First-principles data

formula, symmetry, functional, result
Mg5 Pd1 Rh2, Pbam, DFT-r2SCAN, imaginary part of the interband dielectric function at 0.5 eV 76; imaginary part of the interband dielectric function at 0.75 eV 38; imaginary part of the interband dielectric function at 1 eV 31; imaginary part of the interband dielectric function at 1.25 eV 21; imaginary part of the interband dielectric function at 1.5 eV 15; imaginary part of the interband dielectric function at 2 eV 16
Al1 Ir2 Si1 Sr2, P4mm, DFT-r2SCAN, "mean ε2 over 800–2500 nm (interband only, no Drude term) 18"
Eu2ZnP2, Cmc21, DFT-r2SCAN, magnetization M 2.80 μB per atom
Rb4AgAuBi2, C2/m, r²SCAN shifted to the HSE06 gap + spin-orbit coupling, theoretical absorption onset relative to the band gap 0.46 eV; direct absorption edge (α = 10 μm⁻¹) 1.87 eV; 589 nm absorption coefficient due to k-conserving transitions 26 per μm; theoretical maximum power conversion efficiency of a 0.5 μm thick solar cell from direct absorption 20.5 %
B11 ZrAg, P4/nmm, DFT-r2SCAN, D(EF) 0.32 per eV per atom
Ca8 Pd2 Rh3, Cmmm, DFT-r2SCAN, product of resistivity and electron mean free path along the least favourable axis 30.0 ×10⁻¹⁶ Ω m²
Au1 Pd1 V3, I4mm, DFT-r2SCAN, ΔEf -0.18 eV/atom
B2 La1 Rh2, I4/mmm, DFT-r2SCAN, imaginary part of the interband dielectric function at 3 eV 13; imaginary part of the interband dielectric function at 5 eV 8.7
Au1 In1 Ti1 Zr1, P4mm, DFT-r2SCAN, Vzz(Zr) 2.96 ×10²¹ V/m²; η of the EFG at Zr 0.00; magnitude of the Zr quadrupole coupling constant 12.6 MHz; max. NQR freq. (Zr) 3.78 MHz; Vzz(Ti) 1.92 ×10²¹ V/m²; η of the EFG at Ti 0.00
C11H11BrN2O2, P2_1, r²SCAN+rVV10 shifted to the HSE06 gap, theoretical absorption onset relative to the band gap 0.00 eV; direct absorption edge (α = 10 μm⁻¹) 3.45 eV; 589 nm absorption coefficient due to k-conserving transitions 0.00 per μm; theoretical maximum power conversion efficiency of a 0.5 μm thick solar cell from direct absorption 13.2 %
O2 Se1, P4_12_12, DFT-r2SCAN, me* (∥ ab) 7.2 mₑ; electron effective mass along c 1.1 mₑ
Ga1 La2 Zn2, C2/m, DFT-r2SCAN, "optical dielectric constant (real part, 633 nm) -2.3; ε2 at 633 nm 23"
Bi3Ru3O11, Pn-3, DFT-r2SCAN, Bi-6s N(EF) per eV per Bi atom 0.011; Bi-6p N(EF) per eV per Bi atom 0.037; Ru-4d N(EF) per eV per Ru atom 0.76; O-2p N(EF) per eV per O atom 0.10
Ce1 S6 Y3, P2_1/m, DFT-r2SCAN, pressure derivative of the band gap -69.9 meV/GPa; theoretical band gap volume deformation potential 5.15 eV; theoretical volume deformation potential of the minimum direct band gap 5.22 eV; d ln M/d ln V 0.21; bulk modulus B 73.8 GPa
Cu2 Ga3 Sr1, P6/mmm, DFT-r2SCAN, D(EF) 0.26 per eV per atom
Au1 Rh1 S2, C2/c, DFT-r2SCAN, effective mass of electrons at an angle of 11° to [101] 0.26 mₑ; effective electron mass at 20° to the c direction 0.29 mₑ; electron effective mass me* along the b direction 0.60 mₑ
F4 Na2 Sn1, C2/c, DFT-r2SCAN, atomic volume 15.2 A^3/atom
CaSiO3, Imma, DFT-r2SCAN, "a-axis hole effective mass 0.83 mₑ; m*h,∥c 0.98 mₑ; effective mass of holes in the b direction 7.4 mₑ"
Ag3 Na1 O2, Ibam, DFT-r2SCAN, C44 18.7 GPa; C55 10.4 GPa; C66 14.8 GPa
La3Cu2Au, P-3m1, DFT-r2SCAN, Vzz(Cu) 0.08 ×10²¹ V/m²; η of the EFG at Cu 0.00; magnitude of the Cu quadrupole coupling constant 0.411 MHz; max. NQR freq. (Cu) 0.205 MHz
KMnP, P4/nmm, DFT-r2SCAN, magnetization M 0.00 μB per atom
Mg2 Y2 Zn15, R-3m, DFT-r2SCAN, reflectance (λ = 450 nm) 69 %; reflectance (λ = 550 nm) 65 %; reflectance (λ = 633 nm) 62 %; reflectance (λ = 650 nm) 62 %
C10H14B2CdCl4N2O4, P-1, r²SCAN + spin-orbit coupling, SOC-induced valence-band spin splitting 0.00 meV; valence-band spin-splitting coefficient α 0.00 eV Å; spin-splitting energy ΔE (CB) 0.00 meV; CB spin-splitting coefficient α 0.00 eV Å
In1 Mg1 Pd1 Sc1, F-43m, DFT-r2SCAN, "optical dielectric constant (real part, 633 nm) -4.2; ε2 at 633 nm 7.6"